Simulation summary

With HSE06, we obtain for Cu2ZnGeTe4 (Fmm2) (remark: doubtful: it includes the strain energy of another functional's geometry) a relative energy E$_{rel}$ (reference: I-4 ordering) of 3.652 meV atom⁻¹.
With PBEsol+DMFT, we obtain for VNbCN (C2/m) (at 6 GPa) a max. long-lived d moment (PM state) of 0.182 μ_B, a max. d-shell μ$_{inst}$ of 1.770 μ_B and a quasi-particle mass in units of the bare band mass of 1.236.
Calculations on TaCu (#221) with EAM (force field) yield an average volume per atom of 14.5 Å³ per atom.
With EAM (force field), we obtain for NiPd$_3$ (#129) (remark: without LO-TO splitting) a highest phonon wavenumber at q = 0 (without LO–TO splitting) of 257 cm⁻¹.